DFT results

- HfO2 (P21/c), baddeleyite structure, axes a < b < c, β = 100°, in shear on (110) along [001], other stresses relaxed: r²SCAN (remark: past the peak, where the crystal may have given way) distance between the Hf-O neighbours that the load stretches most (at 14% shear strain) 2.633 Å